Formula; Space group; Functional; net magnetic moment μ [μ_B/atom]; experiment
Li2MnBr4; No. 65; r2SCAN+U+rVV10; 0.00; -
ScSiTe3; No. 148; HSE06+D3; 0.00; -
CaUO3; No. 62; r2SCAN+rVV10; 0.40; -
KCuF4; C2/m; DFT (r2SCAN); 0.00; -
CsRbPd2F6; No. 123; r2SCAN+rVV10; 0.00; -
RbCuRu2O6; No. 2; r2SCAN+rVV10; 0.00; -
Tl3Cu8S8; No. 139; r2SCAN+rVV10; 0.00; -
CsInSn2Te6; No. 162; HSEsol; 0.00; -
CrVO3; No. 1; r2SCAN+rVV10; 0.00; -
BaYFe2O5; No. 123; DFT-PBE; 0.00; -
I-Cu2WSe4; -; HSEsol; 0.00; -
TlIBr2; No. 166; r2SCAN+rVV10; 0.00; -
Fe5NiPt2; P-4m2; DFT (r2SCAN); 2.08; -
RbLi(N3)2; No. 140; DFT (r2SCAN); 0.00; -
NiB2; No. 59; DFT-PBE; 0.00; -
spinel ZnAl2Se4; -; DFT-PBE; 0.00; -
LaB3O6; No. 9; DFT (r2SCAN); 0.00; -
LiMg4HgTl4; P63/mmc; DFT (r2SCAN); 0.00; -
LiAlSiO4; C2221; DFT (r2SCAN); 0.00; -
Mn2TiO4; No. 74; r2SCAN+U; 0.00; Mn2TiO4 (β, Fd-3m): saturation moment per atom 0.071 μB
KNiCl3; Pm-3m; r2SCAN+U+rVV10; 0.00; -
β-SbO2; C2/c; DFT-PBE; 0.00; -
Rh2TlGa; No. 194; DFT (r2SCAN); 0.00; -
MnCo4Ga; No. 156; DFT (r2SCAN); 1.67; -